UBi in Fm-3m
functional: HISS
computed VBM–CBM gap: 0.0 eV

CsNaMnCl$_{4}$Br$_{2}$ in No. 119
functional: HSE
computed VBM–CBM gap: 1.4 eV